Calculated properties

Formula & System & Functional & Remark & Nuclear quadrupole coupling constant C_Q of ¹⁷O [MHz] \\
\hline
amorphous 1:1:4 indium-gallium-zinc oxide & O atom (bonded to 1 In, 1 Ga and 1 Zn; 3.45 Å from the defect) at an O vacancy (charge +2; the missing O was bonded to 1 In and 3 Zn; nearest metals Zn at 2.0 Å, Zn at 2.3 Å, In at 2.4 Å, Zn at 2.6 Å and Zn at 3.3 Å) & HSE06 on r2SCAN geometries & such values missed their lab check; a learned potential made the glass & 5.03 \\